Computed values

the gas-phase dissociation CrOF3 → CrOF2 + F / r2SCAN-D4//ωB97X-D3(BJ) (remark: not checked against measurements) / bond dissociation energy at 0 K: 4.10 eV
gas-phase dissociation Si(NMe2)(OH) → Si(OH) + NMe2 / CCSD(T)//ωB97X-D3(BJ) (remark: not checked against measurements) / bond dissociation energy at 0 K: 4.06 eV
gas-phase dissociation IrH(chd) → Ir(chd) + H, chd: 1,3-cyclohexadiene / B2GP-PLYP-D3(BJ)//ωB97X-D3(BJ) (remark: not checked against measurements) / bond dissociation energy at 0 K: 3.73 eV
gas-phase SnCl3(OH) fragmentation yielding SnCl3 and OH / B2GP-PLYP-D3(BJ)//ωB97X-D3(BJ) (remark: not checked against measurements) / bond dissociation energy at 0 K: 3.57 eV